compound & space group & case & functional & remark & result \\
\hline
Mg-doped wurtzite ZnO with Mg on 16.7% of cation sites & - & (0001) growth plane, -1% biaxial strain, disorder represented by a single quasi-random Zn40Mg8O48 supercell & r²SCAN+rVV10 & - & mean BEC of Zn perpendicular to c 2.03 e; mean Z*zz of Zn (z ∥ c) 2.11 e; mean BEC of Mg perpendicular to c 1.91 e; mean Z*zz of Mg (z ∥ c) 1.96 e; mean BEC of O perpendicular to c -2.01 e; mean Z*zz of O (z ∥ c) -2.08 e \\
the gas-phase ion-pair formation e⁻ + MoCp(CO)2 → Mo(CO)2⁺ + Cp⁻ + e⁻ & - & - & r²SCAN-D4//ωB97X-D3(BJ) & not checked against measurements & 0 K thermochemical threshold energy 9.84 eV \\
a Ge dangling bond (backed by two Ge and one O) with added F near the interface of GeO2 on Ge(001) & - & 0.8 Å into the Ge from interface 1 & DFT (r2SCAN) & one site in one model; the site was built around H, so may be tight; a lower structure may be missing; not checked against measurements & defect passivation energy with chemical potentials set by F2 molecules (Fermi energy at Ge midgap, negative if exothermic) -3.76 eV; reaction energy for passivation by HF with release of 1/2 H2 (EF at Ge mid-gap, negative = exothermic) -0.95 eV \\
reaction Ni(dmap)* + H* → Ni* + Hdmap* on Al/Ni-terminated NiAl(110) & - & Hdmap: 1-dimethylamino-2-propanol, dmap: 1-dimethylamino-2-propoxide & harmonic transition-state theory on RPBE//rev-vdW-DF2 & - & log10 of the forward rate coefficient in s⁻¹ per surface site at 200 °C, for unit coverages of the reactants -6.5; log10 of the forward rate coefficient in s⁻¹ per surface site at 300 °C, for unit coverages of the reactants -3.1; log10 of the forward rate coefficient in s⁻¹ per surface site at 400 °C, for unit coverages of the reactants -0.7; log10 of the reverse rate constant in s⁻¹ at 300 °C, per site at unit coverages 4.7 \\
V4P3 & Cmcm & - & optB88-vdW//rev-vdW-DF2 & not checked against measurements & harmonic Gibbs free energy of formation at 200 °C from solid V and black phosphorus -0.792 eV/atom; harmonic Gibbs free energy of formation at 300 °C from solid V and black phosphorus -0.784 eV/atom; harmonic Gibbs free energy of formation at 400 °C from solid V and black phosphorus -0.776 eV/atom \\
amorphous indium gallium zinc oxide with an atomic ratio of In:Ga:Zn = 1:3:2 & - & O atom (bonded to 1 In and 3 Zn; 2.38 Å from the defect) at interstitial H (charge +1; as a hydroxyl; nearest metals Ga at 2.4 Å, Zn at 2.5 Å, Zn at 2.8 Å, Zn at 2.9 Å and Zn at 2.9 Å) & HSE06 on r²SCAN geometries & such values missed their lab check; a learned potential made the glass; the sign means little, as η is near 1 & C_Q (e²qQ/h) of ¹⁷O 1.93 MHz \\
amorphous SiO2 with 4.1 OH groups/nm² & - & C atom (in C3H9HfNO; bonded to 3 H and C) of the adsorbed product of the step (O)2Hf(NEtMe)2* + H2O → (O)2Hf(NEtMe)(OH)* + HNEtMe (earlier: Hf(NEtMe)4 binds at O-H and loses NEtMe as HNEtMe, then the grafted group loses NEtMe as HNEtMe to another O-H), 0.69 nm⁻² coverage & PBEsol ΔSCF on r²SCAN+rVV10 geometries & its lab check passed, but had no case like this; one small patch, and a learned potential made the glass; the surface is metastable, as it has a lower form; the product may have lower forms & binding energy Eb of the carbon 1s level with respect to the vacuum level of the surface without adsorbates (calibrated to one measured line) 289.96 eV \\
amorphous-phase Si3N4 & - & reaction Si-N + NH3 → Si-NH2 + H-N of one molecule with one Si-N bond, reactant state with the molecule at one representative scissile bond (1.84 Å), target Si centre bound to 4 N, leaving-group N bound to 3 Si at 102° and 118° to the scissile bond & r²SCAN+rVV10 & a learned potential made the glass; other bonds change too; the molecule is no longer intact at the start & attacked-Si Bader charge 3.09 e; Bader charge on the leaving N atom -2.21 e; Bader charge of the molecule-derived N -1.57 e; Bader effective charge of the H atom that undergoes transfer 0.50 e \\
H–Si(100)(2×1) with one Si–H bond per dimer atom & - & Cl atom (in ClMoO2; bonded to Mo) of the adsorbed product of the step Si-H* + MoO2Cl2 → Si-MoO2Cl* + HCl, 0.85 nm⁻² coverage & r²SCAN+rVV10 & the product may have lower forms & chlorine–molybdenum bond length 2.26 Å; height above the topmost non-hydrogen atom of the adsorbate-free surface 2.8 Å \\
Al at the Σ3 (110) twist grain boundary in bcc Mo & - & 1.19 solute atoms per nm² & DFT-PBEsol & the same calculation in r2SCAN missed its lab check; the solute's site lies off the boundary plane & segregation energy at the most stable site, relative to the most stable site in bulk Mo (negative = bound) 0.05 eV \\
surface reaction PH2(ads) → PH(ads) + H(ads) on the Mo/N-terminated (001) plane of β-Mo2N & - & - & harmonic transition-state theory on r²SCAN+rVV10//rev-vdW-DF2 & the same calculation in rev-vdW-DF2 missed its lab check on barriers; the saddle is mainly another motion than the bond's breaking & log10 k_fwd (s⁻¹) at 200 °C 12.7; log10 k_fwd (s⁻¹) at 300 °C 12.7; log10 k_fwd (s⁻¹) at 400 °C 12.7 \\
Si-terminated CoSi2(111)/Ti(0001) coincidence interface containing interstitial N & - & one solute per 0.86 nm² of interface, lattice-matched at 7:12 surface cells with a 10.9° twist, mismatch strain of -2.2% and -2.2% taken up by Ti & DFT-PBEsol & not checked against measurements; an idealized interface, with no sites tried inside the Ti; the partner has distorted; the interface was relaxed in a higher electronic state & E_seg,min (bulk interstitial reference in CoSi2, negative = bound) -5.58 eV \\
SiC & P63mc & double Shockley stacking fault (6,2) on (0001), 4H polytype, Zhdanov numbers counted towards the Si face, with 10×10²⁰ free holes per cm³ & DFT (r2SCAN) & not checked against measurements & planar fault energy 5.9 mJ/m² \\
symmetric Σ13 (320) [001] tilt boundary in BCC iron & - & - & DFT-PBEsol & the same calculation in r2SCAN missed its lab check; may depend on the cell's size & grain boundary formation energy 1.808 J m-2 \\
W(110) (clean surface) & - & reaction MoCl5 → MoCl4* + Cl* at a full inhibitor layer of tris(dimethylamino)(methyl)silane (bound by SiMe(NMe2)3 → SiC5H15N2* + C2H6N*; 1.3 per nm²), less one molecule per cell,, simulation cell cross-section 1.48 nm² & rev-vdW-DF2//r²SCAN+rVV10 & not checked against measurements & ΔETS (vs. separated reactants) -5.91 eV; activation energy Ea referenced to the adsorbed state 0.48 eV; shift of the transition-state energy by the inhibitor, inhibited less uninhibited surface, each at its best site 0.23 eV \\
dissociative electron ionisation of an isolated TaF5(OH2) molecule into TaF5⁺, neutral H2O and 2 outgoing electrons & - & - & PBE0-D3(BJ)//ωB97X-D3(BJ) & not checked against measurements & 0 K thermochemical threshold energy 14.10 eV \\